LiYS2 (space group R-3m), holes by r2SCAN + SOC -> maximum power factor divided by relaxation time at 300 K 9.1 ×10¹⁰ W/(m K² s), maximum power factor divided by relaxation time at 600 K 26 ×10¹⁰ W/(m K² s), maximum power factor divided by relaxation time at 900 K 53 ×10¹⁰ W/(m K² s)
trigonal ZrSeS (space group #156), electron transport by r2SCAN + SOC (remark: The undoped crystal's own electrons and holes change the coefficient by 10 μV/K or more up to 10¹⁹ per cm³ at 900 K, and the second set's often at heavier doping and lower temperature too. Those values hang on the gap, and on giving electrons and holes the same relaxation time. r2SCAN usually makes a gap too narrow. HSE06 gives these bands a gap of 1.19 eV) -> highest power factor normalised by the relaxation time at 300 K with a Seebeck coefficient of magnitude no less than 100 microvolts per K 22 ×10¹⁰ W/(m K² s)
AgCuIn2Te2Se2 (space group C2), holes by r2SCAN + SOC (remark: The undoped crystal's own electrons and holes change the coefficient by 10 μV/K or more up to 10¹⁸ per cm³ at 300 K, up to 10¹⁹ at 600 K and up to 10²⁰ at 900 K, and the second set's often at heavier doping and lower temperature too. Those values, of which some even have their sign reversed, hang on the gap, and on giving electrons and holes the same relaxation time. r2SCAN usually makes a gap too narrow. HSE06 gives these bands a gap of 0.65 eV) -> maximum power factor divided by relaxation time at 300 K 6.0 ×10¹⁰ W/(m K² s), maximum power factor divided by relaxation time at 600 K 23 ×10¹⁰ W/(m K² s), maximum power factor divided by relaxation time at 900 K 41 ×10¹⁰ W/(m K² s)
hexagonal InGaO3 (space group P63/mmc), electrons by r2SCAN + SOC -> maximum power factor divided by relaxation time at 300 K 2.0 ×10¹⁰ W/(m K² s), maximum power factor divided by relaxation time at 600 K 5.3 ×10¹⁰ W/(m K² s), maximum power factor divided by relaxation time at 900 K 9.9 ×10¹⁰ W/(m K² s)
monoclinic NaGaH3BP2O10 (space group #15), electron transport by r2SCAN + SOC -> maximum power factor divided by relaxation time at 300 K 3.0 ×10¹⁰ W/(m K² s), maximum power factor divided by relaxation time at 600 K 8.4 ×10¹⁰ W/(m K² s), maximum power factor divided by relaxation time at 900 K 16 ×10¹⁰ W/(m K² s)
orthorhombic BaErCuS3 (space group #63), holes by r2SCAN + SOC -> highest power factor normalised by the relaxation time at 300 K with a Seebeck coefficient of magnitude no less than 100 microvolts per K 7.2 ×10¹⁰ W/(m K² s)
orthorhombic CaTiO3 (space group #63), electron transport by r2SCAN + SOC -> highest power factor normalised by the relaxation time at 300 K with a Seebeck coefficient of magnitude no less than 100 microvolts per K 19 ×10¹⁰ W/(m K² s)
tetragonal Rb2KScF6, electron transport by HSE06 + SOC -> maximum power factor divided by relaxation time at 300 K 13 ×10¹⁰ W/(m K² s), maximum power factor divided by relaxation time at 600 K 27 ×10¹⁰ W/(m K² s), maximum power factor divided by relaxation time at 900 K 39 ×10¹⁰ W/(m K² s)